Formula	Symmetry	Functional	Shear elastic modulus [GPa]	Elastic modulus [GPa]
AgTeO<sub>3</sub>	P2<sub>1</sub>/m, #11	r2SCAN meta-GGA	38	98